Calculated properties

We ran r2SCAN+rVV10 on Si-doped monoclinic Hf₀.₇₅Zr₀.₂₅O₂ (P21/c) with 6.25% of cation sites substituted (stress-free, one quasi-random Hf23Zr7Si2O64 cell) (remark: not checked against measurements) and found that its computed band-gap energy (counting any defect levels) is 4.5 eV.

We ran HISS on O interstitial in the interfacial region of Al₂O₃ on Ga-terminated (001) GaAs (8.1 Å into the GaAs from interface 2, the lower cation-terminated (001) face of GaAs against Al2O3, bonded to 1 As + 1 Ga at charge 0, bonded to 4 Ga at charge -2) (remark: one site in one model; one charge is only metastable; the same calculation in HSE06 missed its lab check) and found that its thermodynamic charge transition level ε(0/-1) referenced to the GaAs valence band maximum is 2.70 eV.

We ran HSE06 on Zr at the Zn position in Zn₄SeS₃ (space group #215) (an ordered alloy) and found that its ZPL position for hole capture by a center of charge +1 is 1.57 eV, its d_FC (hole capture, initial charge state +1) is 0.39 eV, its mean phonon energy of the q → q + 1 hole-capture transition with q = +1 is 34 meV, its lower bound on the electron–phonon coupling strength (Huang–Rhys S) for hole capture at defect charge +1 is 11.5, its classical barrier ΔE_b for non-radiative hole capture in the +1 charge state is 0.89 eV and its PL peak position for radiative hole capture by the +1 charge state is 1.18 eV.

We ran binary-encounter-Bethe (BEB) theory on Hartree-Fock orbitals with an ωB97M-V threshold on gaseous Al(iPr)Cl2 (name: dichloro(isopropyl)aluminium) (remark: this method missed its lab check) and found that its maximum total EI cross section is 16.7 Å².

We ran PBEsol ΔSCF on r2SCAN+rVV10 geometries on a surface Al atom (bonded to F and 4 O, and to C of the adsorbate; 1.8 Å below the adsorbate-free surface's top heavy atom) beside intact adsorbed CF2 on amorphous Al2O3 with 7.2 F per nm² (coverage 0.90 per nm²) (remark: its lab check passed, but had no case like this; one small patch, and a learned potential made the glass; the surface is metastable, as it has a lower form; its calibration, in a metal, may not carry over; at best metastable, as a reacted form is lower) and found that its binding energy E_b of the aluminum 2p3/2 level with respect to the vacuum level of the surface without adsorbates (calibrated to one measured line) is 81.44 eV.

We ran PBEsol ΔSCF on r2SCAN+rVV10 geometries on a C atom (bonded to 2 F, and to 2 Cu of the surface) of intact adsorbed CF2 on clean (111) surface of copper (coverage 1.14 per nm²) (remark: not checked against measurements) and found that its XPS chemical shift of C 1s vs. C bonded to 2 F in CF₂(g) (adsorbate-free surface work function added) is -6.59 eV.

When a Ru atom (in O3Ru; bonded to 3 O, and to Ge of the surface) of reacted RuO4 (split into O2Ru (on Ge and Si), O (on Ge and Si) and O (on Si)) on dimerized (100) surface of Si₀.₅Ge₀.₅ with (2×1) periodicity and one chlorine atom adsorbed on each dimer atom (coverage 0.82 per nm²) is calculated with r2SCAN on r2SCAN+rVV10 geometries (remark: one random arrangement of the alloy; other products may be lower; less sure, as electrons probably drifted into a level that the hole pulls down), the final-state Bader charge of Ru, including the core-hole charge is 0.82 e and the core-hole-induced increase in the adsorbate's Bader electron count (overestimates CT) is 0.86.

We ran ωB97X-D3(BJ) on the ligand-exchange pathway from GaF₃ + SiCl₄ to GaClF₂ + SiCl₃F in the gas phase and found that its S(products) − S(reactants) at 298 K and 1 bar is 20.2 J/(mol K) and its reaction zero-point energy change ΔE_ZPE is 1.2 kJ/mol.

We ran LAK on r2SCAN geometries on an O atom (bonded to 2 Ga and 1 Zn; 2.84 Å from the defect) at an O vacancy holding one H (charge +1; as H on metal; the missing O was bonded to 1 Ga and 2 Zn; nearest metals Ga at 1.7 Å, Zn at 2.0 Å, Zn at 2.2 Å, Zn at 2.9 Å and Zn at 3.8 Å) in amorphous Ga-Zn mixed oxide with a molar Ga-to-Zn ratio of 1:1 (remark: such values missed their lab check; a learned potential made the glass) and found that its ¹⁷O quadrupolar coupling constant C_Q is 4.76 MHz.

When P-doped 2H-WSe₂ (P63/mmc) with 2.08% of Se sites substituted (6.7×10²⁰ cm⁻³) (bulk layered crystal, periodic array of neutral dopants, at the undoped r2SCAN+rVV10 lattice, no spin-orbit coupling) is calculated with LAK on r2SCAN+rVV10 geometries (remark: the same calculation in HSE06 missed its lab check; the sampled k-points may miss some valleys), the optical effective mass of the undoped host with the same number of holes in a jellium background is 0.830 m_0 and the unscreened plasma frequency ħω_p (undoped host, same hole density, compensating jellium) is 1.06 eV.

When the etch step *Ru + *F → RuF(g) (the Ru is an adatom, and takes F from the terrace) on RuAl(110) at a terrace F density of 1.0 per nm² (1.00 nm² cell) is calculated with rev-vdW-DF2//r2SCAN+rVV10 (remark: not checked against measurements; its electronic state is in doubt; r2SCAN+rVV10's magnetism here may be an artefact), the ΔE_r for forming the adsorbed products, before they desorb is -0.33 eV.

We ran G0W0@ωB97X-D3(BJ)//ωB97X-D3(BJ) on gaseous AlHCl (name: chlorohydridoaluminium) (remark: not checked against measurements) and found that its vertical ionization energy from occupied level 1 (counted from the HOMO, degenerate levels as one) is 8.6 eV, its vertical ionization energy from occupied level 2 (counted from the HOMO, degenerate levels as one) is 11.8 eV, its vertical ionization energy from occupied level 3 (counted from the HOMO, degenerate levels as one) is 12.2 eV, its vertical ionization energy from occupied level 4 (counted from the HOMO, degenerate levels as one) is 12.4 eV, its vertical ionization energy from occupied level 5 (counted from the HOMO, degenerate levels as one) is 12.9 eV and its vertical ionization energy from occupied level 6 (counted from the HOMO, degenerate levels as one) is 14.5 eV.